According to r2SCAN meta-GGA, the (001) CsBaPtAu surface (Pmmn) has a surface energy of 0.1 J/m2. According to HSE06 hybrid DFT, Ba₂AlNbO₆ (barium aluminum niobate) (P6₃mc) has a computed least direct gap of 4.29 eV and a computed band gap with spin-orbit coupling of 4.29 eV. According to r2SCAN meta-GGA, the (011) surface of K3SbO (P1) has a surface energy of 0.2 J/m2. According to derived from HSE06, and from the study of doping limits (r2SCAN+rVV10, against HSE06's band edges), NaMg₂GaTe₄ (Pnma) has a span between the two doping limits of 0.76 eV.